First-principles data

crystal & space group & case & method & remark & result \\
\hline
orthorhombic In₃AlAs₂Sb₂ & Pmm2 & - & r2SCAN & doubtful: the gap is so narrow that the bands may be inverted & direction-averaged hole mass mh (harmonic mean) 0.061 m_0 \\
tetragonal Ca₂Sn₂SiP & P4mm & constrained to the Ca₂Sn₂AsP lattice & HSE03 & - & calculated band-gap energy 0.00 eV \\